NbO-type MoN, point defect $\mathrm{C_{N}}$, 1 out of 12 by MS-B86bl (remark: doubtful: it includes the strain energy of another functional's geometry) -> substitution energy 2.0 eV
monoclinic Sn$_3$ZrTe$_7$S [Pm, #6] by r2SCAN+D3(BJ) (remark: doubtful: it includes the strain energy of another functional's geometry) -> energy of formation -0.4 eV per atom
tetragonal Mn$_5$MgO$_8$ [I$\bar{4}$m2, #119] by PBEsol+DMFT (remark: not the ground state) -> largest lasting moment of a d shell in the paramagnet 4.797 μB, largest instantaneous moment of a d shell 4.818 μB
trigonal In$_4$Co$_2$La$_3$ [P3, #143], point defect $\mathrm{Zn_{In}}$ (next to 3 In and 6 La), 1 out of 12 by PBEsol -> density of states within about 0.4 eV of the Fermi level 0.835 states/eV per atom
rhombohedral GaPd$_2$RhSc$_4$(10$\bar{1}$0) [R$\bar{3}$m, #166], 5.3 Å thin film by HSE06 -> work function 3.3 eV
tetragonal Zn$_5$CuAg$_4$(101) [P4/mmm, #123], 11.5 Å thin film by r2SCAN+SOC (remark: doubtful: it includes the strain energy of another functional's geometry) -> surface energy 1.2 J/m²
Ca5RhPd4 [P4/mmm] by r2SCAN -> density of states within about 0.2 eV of the Fermi level 0.361 states/eV per atom
monoclinic Al$_8$Ga$_2$P$_4$SbAs$_5$ [C2, #5] by B3LYP (remark: doubtful: it includes the strain energy of another functional's geometry) -> energy of mixing from GaAl4P2As3 and GaAl4P2Sb3 in the Imm2 structure 11.01 meV/atom
Zr2PbC [P63/mmc] by r2SCAN -> energy of formation -0.8 eV per atom
TiPdP, (001) film, about 11 Å thick (on the ordered crystal's own axes) by PBEsol -> work function 3.9 eV
reidite (ZrSiO$_4$) [I4$_1$/a, #88], point defect $\mathrm{Au_{Zr}}$, 25% Au-doped by HSE06 -> lattice constant a 4.713 Å, lattice constant c 10.77 Å, mean distance from the doped site to its 8 nearest neighbours 2.291 Å, change in volume per atom 2.018 %
Li2MnSiO4 [Pmn21], neutral O vacancy (site 1 of 3), 32-atom cell by HSE06 -> calculated widest gap near the Fermi level 3.811 eV, calculated gap between filled and empty levels 3.811 eV, net spin moment of the cell 20 μB, largest spin moment on one atom 4.282 μB